DFT results

Bi3 adsorbed on single-layer 1T-PtSe2, lowest-energy structure lying parallel to the surface | r²SCAN+rVV10 | shortest Bi-Bi distance in the cluster: 2.89 Å | distance to the nearest surface Se atom: 2.91 Å | qB(cluster): 0.50 e | net spin magnetization of the cluster by Hirshfeld partitioning: 0.2 μ_B | E_adh (vs. isolated cluster at its as-adsorbed geometry, positive if bound): 1.05 eV
supported Bi_2 cluster on bare RuO2(110), lowest-energy structure lying parallel to the surface | PBEsol (remark: includes a change of the slab's own moment; the slab's magnetism may be an artefact) | shortest Bi-Bi distance in the cluster: 3.05 Å | distance to the nearest surface O atom: 2.18 Å | qB(cluster): 1.19 e | net spin magnetization of the cluster by Hirshfeld partitioning: 0.0 μ_B | E_adh (vs. isolated cluster at its as-adsorbed geometry, positive if bound): 4.05 eV
a 5-atom Bi cluster on bare Si(100), with buckled dimers (p(2×2)), lowest flat-lying form | r²SCAN+rVV10 | shortest Bi-Bi distance in the cluster: 2.98 Å | distance to the nearest surface Si atom: 2.71 Å | net spin magnetization of the cluster by Hirshfeld partitioning: 0.8 μ_B | E_adh (vs. isolated cluster at its as-adsorbed geometry, positive if bound): 10.86 eV